r²SCAN gives L21 InNi₂Sc a phonon-limited resistivity at 300 K along the best direction in r2SCAN, with any correction for spin-orbit coupling of 14.39 μΩ cm.